Calculated properties

Crystal & Space group & Method & Remark & Longitudinal optical phonon frequency at the Γ point [cm^-1] \\
\hline
K3YF6 & P21/c & PBE0 & the highest of several in any direction & 464 \\
perovskite KCuF3 & I4/mcm & HSE06+D3 & the highest of several in any direction & 565 \\
scheelite-type BaMoO$_4$ & I4$_1$/a, #88 & DFT-r2SCAN & the highest of several in any direction & 912 \\
eskolaite (Cr$_2$O$_3$) & - & BLYP & the highest of several in any direction & 624 \\